GW (G₀W₀@r2SCAN) predicts that Sn(SeO3)2 in P21/c (start: r²SCAN) has a theoretical band gap Eg of 6.05 eV.
DFT-HSE06 predicts that Zn2InSbO6 in No. 146 has a theoretical band gap Eg of 3.09 eV.